Simulation summary

Within MACE-MPA-0 (machine-learned potential), Pt2RuNiSi4 (Pm, monoclinic) is found to have an E_form of -0.63 eV/atom.